When YPd2Al (P6_3/mmc) (shear strain of +3.38% between the [11-20] and [1-100] directions) is calculated with PBEsol, the lowest optical phonon frequency at Γ (imaginary shown as negative) is 75.26 cm^-1.
We ran PBEsol on NaAcSbH (P-6m2) and found that its θD^el is 242.5 K.
When Ba2ZnNAs (P2_1/m) is calculated with PBEsol, the lowest optical phonon frequency at Γ (imaginary shown as negative) is 53.22 cm^-1.
When Cd4SSe3 (Pm) (+1.6% (001) biaxial strain) is calculated with PBEsol, the E(ε) − E(0) is 3.127 meV per atom and the mean biaxial stress (tension positive) is 1.155 GPa.
When Be2SrAs2 (P-3m1) is calculated with SOGGA (remark: doubtful), the electron band mass is 0.37 m0.
When Ba2NF (R-3m) (+1.6% (0001) biaxial strain) is calculated with HSEsol+SOC, the theoretical minimum direct energy gap is 1.790 eV.
When MgZrSb (P4/nmm) is calculated with PBEsol, the resistivity ρ at 300 K is 12 μΩ cm.
When TiPt5P (P4/mmm) is calculated with LDA, the theoretical Eg is 0.0 eV.